Simulation summary

Crystal	Symmetry	Theory	Remark	Alloy formation enthalpy from the Pmm2 parent compounds Hg4SeTe3 and Hg4SeS3 [meV per atom]
ordered HgSe0.25Te0.5S0.25	Pm	r2SCAN	doubtful: it includes the strain energy of another functional's geometry	8.842